Calculated properties

| crystal | case | theory | remark | result |
|---|---|---|---|---|
| methylated a-SiO2 slab modeling SiOCH, bearing 2.8 Si-CH3 groups and 1.4 OH groups per nm² | reaction O-H* + HfCl4 → O-HfCl3* + HCl at a full inhibitor layer of acetic acid (bound by AcOH + OH* → C2H3O2* + H2O; 0.7 per nm²), 1.45 nm² cell, gas at 10 Pa | transition-state theory on optB88-vdW//r2SCAN+rVV10 | not checked against measurements; one patch of a glass that a learned potential made; the slab may have a lower form; with estimated vibrations | activation energy for reaction out of the adsorbed state from the Arrhenius equation at 250 °C 1.20 eV; log k (base 10, k in s⁻¹) for the surface reaction from the adsorbed state at 250 °C 1.6; log10 kr (reverse reaction, kr in s⁻¹) at 250 °C 9.6; Ea for desorption of the gaseous product (Arrhenius, 250 °C) 0.20 eV; log10 k_des (k_des in s⁻¹) for the gaseous product at 250 °C 12.1; log10 of the reactive sticking coefficient at 250 °C -5.0 |
| bare ruthenium(0001) | reaction Ru(chd)(CO)3 → Ru(chd)(CO)2* + CO* (Ru(chd)(CO)3 = tricarbonyl(1,3-cyclohexadiene)ruthenium) at a full inhibitor layer of ethanol (bound by EtOH → C2H5O* + ½ H2; 5.7 per nm²), 1.57 nm² cell, gas at 10 Pa | transition-state theory on optB88-vdW//r2SCAN+rVV10 | not checked against measurements; from a constrained structure, not a true saddle; the inhibitors move aside, over an unknown barrier; the top may be a constrained point on the way into the layer; with estimated vibrations | activation energy for reaction out of the adsorbed state from the Arrhenius equation at 250 °C 0.90 eV; log k (base 10, k in s⁻¹) for the surface reaction from the adsorbed state at 250 °C 3.4; log10 of the reactive sticking coefficient at 250 °C -9.9 |
| bare molybdenum(110) | reaction Mo(PhEt)2 → C16H19Mo* + H* (by C-H scission; Mo(PhEt)2 = bis(ethylbenzene)molybdenum) at a full inhibitor layer of butanal (bound by butanal → C4H7O* + ½ H2; 5.9 per nm²), less one molecule per cell,, 1.54 nm² cell, gas at 10 Pa | transition-state theory on rev-vdW-DF2//r2SCAN+rVV10 | not checked against measurements; with estimated vibrations | activation energy for reaction out of the adsorbed state from the Arrhenius equation at 250 °C 1.66 eV; log k (base 10, k in s⁻¹) for the surface reaction from the adsorbed state at 250 °C -3.5; log10 kr (reverse reaction, kr in s⁻¹) at 250 °C 5.1; log10 of the reactive sticking coefficient at 250 °C -17.7 |
| a-Al2O3 (7.2 OH/nm²) | reaction [C5H9O2]* + Mo(CO)6 → [C5H9O2]Mo(CO)5* + CO at a full inhibitor layer of pivalic acid (bound by tBuCOOH + OH* → C5H9O2* + H2O; 3.6 per nm²), 1.11 nm² cell, gas at 10 Pa | transition-state theory on HSE06-D3(BJ)//r2SCAN+rVV10 | not checked against measurements; one patch of a glass that a learned potential made; the slab has a lower form; with estimated vibrations | activation energy for reaction out of the adsorbed state from the Arrhenius equation at 250 °C 1.86 eV; log k (base 10, k in s⁻¹) for the surface reaction from the adsorbed state at 250 °C -5.6; log10 kr (reverse reaction, kr in s⁻¹) at 250 °C 9.1; log10 of the reactive sticking coefficient at 250 °C -19.3 |
| amorphous Si3N4 film surface with NH2 and NH site densities of 4.3 and 4.3 nm⁻², respectively | reaction N-H* + SiMe2(nBu)(NMe2) → N-SiMe2(nBu)* + HNMe2 (SiMe2(nBu)(NMe2) = butyl(dimethylamino)dimethylsilane), 2.33 nm² cell, gas at 10 Pa | transition-state theory on rev-vdW-DF2//r2SCAN+rVV10 | this method missed its lab check on sticking probabilities; its edge-sharing tetrahedra may be unusually reactive; one patch of a glass that a learned potential made; the slab has a lower form | activation energy for reaction out of the adsorbed state from the Arrhenius equation at 250 °C 1.30 eV; log k (base 10, k in s⁻¹) for the surface reaction from the adsorbed state at 250 °C -1.2; log10 kr (reverse reaction, kr in s⁻¹) at 250 °C -2.9; log10 of the reactive sticking coefficient at 250 °C -14.3 |
| amorphous TiO2 with 4.1 OH per nm² | reaction O-[C3H9Si]* + MoCl5 → O-MoCl4* + [C3H9Si]Cl at a full inhibitor layer of (dimethylamino)trimethylsilane (bound by SiMe3(NMe2) + H* → SiC3H9* + C2H7N; 3.4 per nm²), less one molecule per cell,, 1.46 nm² cell, gas at 10 Pa | transition-state theory on rev-vdW-DF2//r2SCAN+rVV10 | not checked against measurements; from a constrained structure, not a true saddle; one patch of a glass that a learned potential made; the true top may be higher; with estimated vibrations | activation energy for reaction out of the adsorbed state from the Arrhenius equation at 400 °C 0.25 eV; log k (base 10, k in s⁻¹) for the surface reaction from the adsorbed state at 400 °C 11.3; log10 kr (reverse reaction, kr in s⁻¹) at 400 °C 9.5; log10 of the reactive sticking coefficient at 400 °C -2.4 |
| clean TiN (100) facet | reaction [C4H9S]* + MoCp2H2 → H* + [C4H9S]MoH(C5H5)2 (MoCp2H2 = bis(cyclopentadienyl)dihydridomolybdenum) at a full inhibitor layer of butanethiol (bound by BuSH → C4H9S* + ½ H2; 5.6 per nm²), 1.78 nm² cell, gas at 10 Pa | transition-state theory on optB88-vdW//r2SCAN+rVV10 | not checked against measurements; from a constrained structure, not a true saddle; the reference layer relaxed to a lower form; with estimated vibrations | activation energy for reaction out of the adsorbed state from the Arrhenius equation at 250 °C 4.55 eV; log k (base 10, k in s⁻¹) for the surface reaction from the adsorbed state at 250 °C -31.5; log10 of the reactive sticking coefficient at 250 °C -44.5 |
| dimerized Si(100)-(2×1) surface saturated with one H atom per dimer atom | reaction Si-H* + GeCl4 → Si-Cl* + GeHCl3, 1.18 nm² cell, gas at 10 Pa | transition-state theory on optB88-vdW//r2SCAN+rVV10 | r2SCAN+rVV10 missed its lab check on sticking probabilities | activation energy for reaction out of the adsorbed state from the Arrhenius equation at 250 °C 1.20 eV; log k (base 10, k in s⁻¹) for the surface reaction from the adsorbed state at 250 °C 0.9; log10 kr (reverse reaction, kr in s⁻¹) at 250 °C -2.5; log10 of the reactive sticking coefficient at 250 °C -11.6 |
| a-HfO2 (6.7 OH/nm²) | reaction OH* + HexSH → C6H13S* + H2O (HexSH = hexanethiol), 1.19 nm² cell, gas at 10 Pa | transition-state theory on ωB97M-V//r2SCAN+rVV10 | r2SCAN+rVV10 missed its lab check on sticking probabilities; a higher saddle may lie on the way; an approximate top, which may be no true saddle; one patch of a glass that a learned potential made | activation energy for reaction out of the adsorbed state from the Arrhenius equation at 250 °C 0.51 eV; log k (base 10, k in s⁻¹) for the surface reaction from the adsorbed state at 250 °C 7.5; log10 kr (reverse reaction, kr in s⁻¹) at 250 °C 8.6; log10 of the reactive sticking coefficient at 250 °C 0.0 |
| a-Ta2O5 (4.7 OH/nm²) | reaction O-H* + MoCl5 → O-MoCl4* + HCl, 1.27 nm² cell, gas at 10 Pa | transition-state theory on optB88-vdW//r2SCAN+rVV10 | r2SCAN+rVV10 missed its lab check on sticking probabilities; a higher saddle may lie on the way; includes a surface proton's move; one patch of a glass that a learned potential made; other bonds change too; the slab has a lower form; with estimated vibrations | activation energy for reaction out of the adsorbed state from the Arrhenius equation at 250 °C 0.36 eV; log k (base 10, k in s⁻¹) for the surface reaction from the adsorbed state at 250 °C 10.6 |
| bare tungsten(110) | reaction MoCl5 → MoCl4* + Cl* at a full inhibitor layer of 1,2,4-triazole (bound by triazole → C2H3N3*; 2.7 per nm²), less one molecule per cell,, 1.48 nm² cell, gas at 10 Pa | transition-state theory on rev-vdW-DF2//r2SCAN+rVV10 | not checked against measurements; with estimated vibrations | activation energy for reaction out of the adsorbed state from the Arrhenius equation at 400 °C 0.25 eV; log k (base 10, k in s⁻¹) for the surface reaction from the adsorbed state at 400 °C 11.4; log10 kr (reverse reaction, kr in s⁻¹) at 400 °C 11.9; base-10 logarithm of the per-site forward rate in s⁻¹ at 400 °C, assuming no reverse reaction 4.1 |
| bare copper(111) | reaction Hf(NMe2)4 → C8H23HfN4* + H* (by C-H scission; Hf(NMe2)4 = tetrakis(dimethylamido)hafnium) at a full inhibitor layer of methanethiol (bound by MeSH → CH3S* + ½ H2; 6.1 per nm²), less one molecule per cell,, 1.48 nm² cell, gas at 10 Pa | transition-state theory on optB88-vdW//r2SCAN+rVV10 | not checked against measurements; the inhibitors move aside, over an unknown barrier; with estimated vibrations | activation energy for reaction out of the adsorbed state from the Arrhenius equation at 250 °C 0.65 eV; log k (base 10, k in s⁻¹) for the surface reaction from the adsorbed state at 250 °C 6.8; log10 of the reactive sticking coefficient at 250 °C -10.4 |